With rev-vdW-DF2, we obtain for the reaction SiCl2OCH(CH2N(CH3)2)(CH3)* → dmap* + SiCl2* on Ni/Si-terminated NiSi(010) (axes b < a < c) (dmap: 1-dimethylamino-2-propoxide) a r(O···Si) of the scissile bond in the transition structure of 2.91 Å, an abs(ν_imag) at the TS, rigid slab of 9 1/cm, a total net Bader charge of the adsorbed species in the TS geometry of -0.72 e and a ZPE difference between transition state and initial state of -0.05 eV.
With DFT (LDA), we obtain for a rutile cell of 12 TiO2 formula units with 2 Ti replaced with Lu and 1 O atom removed (stress-free Pm cell, most stable ordering found, in the frame of the ideal rutile cell with a ≤ b) (remark: not checked against measurements; the rutile cell can't hold a distortion that may lower it; the cell is polar, so this may be a frozen ferroelectric's response; undoped rutile TiO2 comes out much too soft; includes local shifts around the defects) a polarization estimated from nominal ionic charges of 7.4 μC/cm2.
With DFT-r2SCAN, we obtain for an O atom (bonded to 1 In, 1 Ga and 2 Zn; 2.75 Å from the defect) at interstitial H (charge -1; as H on metal; nearest metals Zn at 1.6 Å, Zn at 1.7 Å, In at 2.6 Å, Ga at 2.9 Å and Zn at 3.2 Å) in amorphous multicomponent oxide with In, Ga and Zn cations in a mole ratio of 2:1:1 (remark: not checked against measurements; a learned potential made the glass; usually not the lowest form at this charge; includes a lasting rearrangement of the glass; without the cell's charged background, about 0.2 eV higher per unit of positive charge; with the core hole its sign may differ) a ΔE_B(O 1s, initial state) with respect to the pristine-film O average of 0.00 eV and an initial-state ΔBE(O 1s) vs. the same atom without the defect of -0.30 eV.
With DD-r2SCAN, we obtain for a Ru atom occupying a Ga lattice site (RuGa) in zincblende gallium monophosphide (net spin moment: 2 μB for charge -1, 3 μB for charge -2) (remark: the spin is unsure; such values missed their lab check) a reorganization energy in charge state -1, from the optimized geometry of charge state -2 of 0.17 eV, a Huang–Rhys factor S for relaxation in charge state -1 from the geometry of charge state -2 of 8.3, a ħΩ (charge -1, -1/-2 configuration coordinate) of 19 meV, a reorganization energy in charge state -2, from the optimized geometry of charge state -1 of 0.17 eV, a Huang–Rhys factor S for relaxation in charge state -2 from the geometry of charge state -1 of 8.1 and a ħΩ (charge -2, -1/-2 configuration coordinate) of 19 meV.
Calculations on transfer of the cyclo-C(CHCH3)CHCHCHCH ligand from the Ir adatom of Ir(cyclo-C(CHCH3)CHCHCHCH)* to the Ir(111) surface with rev-vdW-DF2 (remark: this method missed its lab check) yield a reaction barrier measured from the adsorbed reactant of 1.17 eV.
With PBEsol on r2SCAN+rVV10 geometries, we obtain for a proton bound to O at the 180° domain wall on (100) in tetragonal BaTiO3 (with a and b clamped to SrTiO3, charge +1, defect at (0, 0.5, 0.5) of the non-polar parent's cell, one defect per 65 Å² of wall, wall moving held flat) (remark: not checked against measurements; uncorrected for its images' field, which can attract the wall) an E_a for the wall step through the defect, easier direction of 0.306 eV, a harder-direction activation barrier for a domain-wall step across the defect of 0.321 eV, a maximum cumulative energy rise as the domain wall passes the defect, easier direction of 0.322 eV and a maximum cumulative energy rise as the domain wall passes the defect, harder direction of 0.326 eV.
With r2SCAN ΔSCF on r2SCAN+rVV10 geometries, we obtain for a Cl atom (in AlClHO; bonded to Al) of the adsorbed product of the step O-AlCl2* + H2O → O-AlCl(OH)* + HCl (earlier: AlCl3 monomer binds at O-H and loses Cl as HCl) on α-cristobalite SiO2(101) with 4.9 Q³ silanols/nm² (surface coverage 0.61 nm⁻²) (remark: not checked against measurements; the product may have lower forms) a Cl 2p3/2 core-level shift (CLS) from the line of Cl bound to Al in gas-phase AlCl3 of -1.30 eV, a ΔBE_initial(Cl 2p3/2) vs. Cl bonded to Al in AlCl3(g) of -0.74 eV and a core-hole screening part of the Cl 2p3/2 CLS relative to Cl bonded to Al in an isolated AlCl3 molecule of -0.56 eV.
Calculations on one tungsten atom incorporated on the scandium sublattice of Al3Sc at 0.2 Å below the Al/Sc-terminated (111) face with r2SCAN+rVV10 on rescaled rev-vdW-DF2 geometries (remark: the same calculation in rev-vdW-DF2 missed its lab check on pure metals) yield a W_Sc defect formation energy with chemical potentials from solid W and solid Sc of 1.24 eV and a segregation energy relative to the equivalent site 4.9 Å below the surface (negative if this site is favored) of -0.83 eV.
With PBEsol on r2SCAN+rVV10 geometries, we obtain for rock-salt BaO (stress-free, space group Fm-3m, pseudocubic axes a ≤ b ≤ c) (remark: this method missed its lab check) an ion-clamped dielectric constant in the a direction of 4.27, a high-frequency dielectric constant along b of 4.27 and a high-frequency relative permittivity parallel to the c axis of 4.27.
With RPBE on rescaled r2SCAN geometries, we obtain for a suspended (111)-oriented film, 1.1 nm in thickness, of Rh (elemental rhodium) (Fm-3m, #225) (5 atomic planes, ordered array of 8 O adatoms per nm² on the upper surface) (remark: functionals differ widely on its moments) a N(E_F) per atom of the conductor of 1.40 states/(eV atom).
With ωB97M-V//ωB97X-D3(BJ), we obtain for the gas-phase dissociative electron attachment e⁻ + InMeF2 → InMeF + F⁻ (remark: not checked against measurements) a reaction threshold energy from thermochemistry at 0 K of 1.46 eV.
Calculations on the reaction (O)2Zr(NMe2)2* + H2O → (O)2Zr(NMe2)(OH)* + HNMe2 (co-reactant's ligand exchange; following O-H* + Zr(NMe2)4 → O-Zr(NMe2)3* + HNMe2 and then O-H* + O-Zr(NMe2)3* → (O)2Zr(NMe2)2* + HNMe2; the grafted Zr is bonded to four O of the surface) on hydroxylated monoclinic ZrO2(-111) surface with a bridging OH density of 4.5 nm⁻² (surface supercell of 1.33 nm²) with r2SCAN+rVV10 (remark: the saddle covers only a later part of the step) yield a ZPE correction to the activation barrier, measured from the start of the path of -0.10 eV and a ΔE_ZPE of the TS with respect to the separated reactants of -0.01 eV.
Calculations on the reaction H* + H* → H2(g) (recombinative desorption) with one atom from each of two neighbouring top atoms that aren't dimerised (SiH-H and SiH-H) on H-terminated Si(001)-(2×1) under −3.0% biaxial strain (surface supercell of 2.22 nm²) with HSE06-D3(BJ)//r2SCAN+rVV10 (remark: not checked against measurements) yield a reaction energy to the separated products of 0.16 eV, a reaction energy to the adsorbed products, before desorption of 0.10 eV and a desorption energy of the gaseous product of 0.06 eV.
With r2SCAN+rVV10, we obtain for wurtzite GaN with 33.3% Lu on the cation sublattice (fully relaxed, single Ga32Lu16N48 SQS) (remark: not checked against measurements) a k_t^2 of 10.7 %.
With ωB97M-V//ωB97X-D3(BJ), we obtain for Cl⁺ elimination from ICl2⁺ in vacuum to yield ICl (remark: not checked against measurements) a 0 K dissociation energy of 4.91 eV.
With HSE06 ΔSCF on r2SCAN+rVV10 geometries, we obtain for a C atom (bonded to 2 C and 2 Co) of gaseous dicobalt hexacarbonyl tert-butylacetylene (CCTBA) (isolated-molecule calculation) a C 1s core ionization energy (vacuum-level reference, calibrated using one measured peak) of 290.28 eV and a ΔE_B(C 1s) relative to C bound to 4 H in CH4(g) of -0.56 eV.
Calculations on a Zn atom (bonded to 4 O; 3.67 Å from the defect) at an O vacancy (charge 0; the missing O was bonded to 3 In and 1 Zn; nearest metals In at 1.9 Å, In at 2.2 Å, Zn at 2.3 Å, In at 2.3 Å and Zn at 3.2 Å) in amorphous multicomponent oxide with In, Ga and Zn cations in a mole ratio of 4:2:3 with DFT-r2SCAN (remark: such values missed their lab check; a learned potential made the glass; it may ionize in a larger cell) yield a zinc-67 quadrupolar coupling C_Q of 15.6 MHz and an EFG tensor asymmetry of 0.77.
With PBE0-D3(BJ)/SMD//B3LYP-D4, we obtain for the aqueous cleavage of the Sn-O bond of Sn(CH3)(OH)2-OSn(OH)2CH3 (a cluster model of a tin-oxo resist) by oxalic acid (3 additional explicit water molecules, 1 M etchant, pathway in which the metal first binds the incoming group) (remark: this method missed its lab check; no saddle was found, so a constrained structure stands in for it; includes the metal's uptake of water; the metal may hold too few waters; forms with a further bridge, which can be much lower, were left out) an activation free energy from the separated reactants to the first transition state (Sn–O bond formation) at 25 °C of -12.6 kJ/mol.
With B2GP-PLYP-D3(BJ)//ωB97X-D3(BJ), we obtain for the gas-phase dissociative ionization e⁻ + InCl2(NEtMe) → InCl(NEtMe) + Cl⁺ + 2 e⁻ (remark: not checked against measurements) a reaction threshold energy from thermochemistry at 0 K of 16.52 eV.
With HSE06-D3(BJ)//r2SCAN+rVV10, we obtain for the etch reaction 1/2 In2O3(s) + 3 HCl(g) + TMEDA(g) → InCl3(TMEDA)(g) + 1.5 H2O(g) (TMEDA = tetramethylethylenediamine) of In2O3 (bulk) (Ia-3) (remark: only r2SCAN+rVV10 has a lab check's verdict; the last uptake includes an O atom's return to its site) a ΔE_overall per atom removed of -2.17 eV.
Calculations on a B atom occupying a Si lattice site (BSi) in β-trisilicon tetranitride (net spin moment: 1 μB for charge 0, 0 μB for charge -1) with DFT-r2SCAN (remark: such energies were too low in their lab check) yield a vertical optical emission energy, conduction band to defect, charge 0 before capture of 3.90 eV and a vertical absorption energy for exciting a valence band electron to the defect at charge 0 of 1.08 eV.
With r2SCAN ΔSCF on HSE06 geometries, we obtain for an O atom (bonded to 3 Al at 1.74 to 2.02 Å; 4.8 Å from the defect's centre; 0.2 Å into the amorphous Al2O3 from the interface) at an O vacancy with added NH (charge 0; 1.1 Å into the amorphous In3GaZn2O8 from the interface) in a stack of all-amorphous Al2O3-on-In3GaZn2O8 stack (remark: atoms' shifts narrowly missed their lab check; one small model of the interface) a defect-induced shift in the O 1s binding energy of the same atom of 0.40 eV.
With r2SCAN+rVV10, we obtain for the reaction O-H* + Ru(tmm)(CO)3 → O-Ru(CO)3(tmm·H)* (Ru(tmm)(CO)3 = tricarbonyl(trimethylenemethane)ruthenium) on TiN(111) ending in a complete oxygen layer at the would-be nitrogen sites, with every third O atom bonded to H (supercell area of 0.93 nm²) (remark: this method missed its lab check on barriers; a structure isn't fully relaxed; the saddle may be that of another motion) an activation barrier from the adsorbed state of 1.58 eV and an apparent barrier (transition state vs. separated reactants) of 0.85 eV.
With B2GP-PLYP-D3(BJ)//ωB97X-D3(BJ), we obtain for the gas-phase dissociative electron attachment e⁻ + GaMe2(CH2Ph) → GaMe(CH2Ph) + CH3⁻ (remark: not checked against measurements) a reaction threshold energy from thermochemistry at 0 K of 3.19 eV.